Simulation summary

Formula; Space group; System; Functional; Formation energy [eV atom⁻¹]; measured
TcK2O4; #139; -; HSE06; -1.55; -
Mn2(OH)3Br; P1; -; PBE; -1.02; -
Al7Ni3Yb6O24; #220; -; r2SCAN; -2.95; -
NaBiTi2O6; P4mm; -; r²SCAN+rVV10; -2.65; -
NiMg2SrAs2; #13; spin-paired calculation; r2SCAN; -0.67; -
Cs4Sb2S5; #5; -; r²SCAN+rVV10; -1.07; -
TiCaF6; #225; -; r²SCAN0; -4.03; -
Zr2AgNaF11; #2; -; PBE; -3.10; -
AlKICl3; #33; -; r2SCAN; -1.79; -
V2O3; #12; -; r²SCAN+U; -2.30; V2O3 (hexagonal, R-3c): formation enthalpy = -1218.8 kJ/mol (298 K)
AuLi2Cl3; #166; -; r²SCAN+D4; -1.50; -
Tl6BaK2; #176; -; r2SCAN; -0.25; -
InLiS2; #6; -; r2SCAN; -1.11; -
Bi2Ra3O7; #139; -; r2SCAN; -2.06; -
Os5HfLu2Si2; #127; spin-paired calculation; PBE; -0.48; -
3R-TaSe2; #160; -; rev-vdW-DF2; -0.81; -